Simulation summary

r2SCAN+rVV10 gives the reaction H2O(g) → OH* + H* (dissociative adsorption; OH goes to the Al atom and H to the N atom) at two top atoms that surface each other across a trough (bare Al and bare N) on AlN(10-10) clean surface (1.23 nm² simulation cell) a length of the new O-Al bond in the product of 1.75 Å and a length of the new H-N bond in the product of 1.03 Å.